| Formula | Space group | System | Theory | Remark | Result |
|---|---|---|---|---|---|
| OsAl | Pm-3m | free-standing 0.96 nm diameter [100] nanowire, 16 atoms per repeat, as Al8Os8 | RPBE on rescaled r2SCAN geometries | not checked against measurements; partly reconstructed from the ideal cut | excess energy with respect to bulk at 0 K 0.879 eV per atom; excess energy normalized by the nominal surface area at 0 K 2.44 J m-2 |
| osmium monosilicide | #221 | free-standing 1.25 nm thick (110) film, 6 atomic layers | r²SCAN | not checked against measurements | excess energy with respect to bulk at 0 K 0.237 eV per atom; excess energy normalized by the nominal surface area at 0 K 1.87 J m-2 |
| diplatinum silicide | #139 | free-standing 0.92 nm diameter [110] nanowire, 24 atoms per repeat, as Pt16Si8 | r²SCAN | not checked against measurements | excess energy with respect to bulk at 0 K 0.735 eV per atom; excess energy normalized by the nominal surface area at 0 K 1.75 J m-2 |
| ditantalum nitride | #164 | free-standing 1.87 nm thick (01-11) film, 24 atomic layers, both faces Ta-terminated and cut 0.18 Å above the next N layer | RPBE on rescaled r2SCAN geometries | not checked against measurements | excess energy with respect to bulk at 0 K 0.149 eV per atom; excess energy normalized by the nominal surface area at 0 K 1.64 J m-2 |
| Al3Hf | #139 | free-standing 1.28 nm diameter [110] nanowire, D022 structure, 42 atoms per repeat, as Al31Hf11 | RPBE on rescaled r2SCAN geometries | not checked against measurements | per-atom excess energy E_exc vs. bulk (0 K, extra atoms vs. Hf metal) 0.549 eV per atom; excess energy normalised by nominal surface area (T = 0 K, extra atoms referred to hafnium metal) 1.61 J m-2 |
| rhenium | #194 | free-standing 3.11 nm thick (10-10) film, 26 atomic layers, both faces Re-terminated and cut 0.80 Å above the next layer | PBEsol on rescaled r2SCAN geometries | not checked against measurements | excess energy with respect to bulk at 0 K 0.193 eV per atom; excess energy normalized by the nominal surface area at 0 K 3.28 J m-2 |